DFT results

crystal, system, theory, remark, ¹³C isotropic hyperfine parameter a_iso [MHz], ¹³C anisotropic hyperfine parameter b (A∥ = a + 2b) [MHz], spin-up minus spin-down electron count in the atom's Voronoi cell [electrons]
β-silicon carbide, "Si vacancy defect next to an O-for-C substitution (Vac_Si–O_C), 3C polytype, charge +1, spin 3/2, about C3v symmetry, nucleus: C with 4 Si at 1.88 to 1.89 Å, 2.92 Å from the atom with the most spin, mean of 6 alike", DD-PBE0 on HSE06 geometries, a state with opposed spins is lower; not HSE06's ground state, 5.65, 1.63, 0.043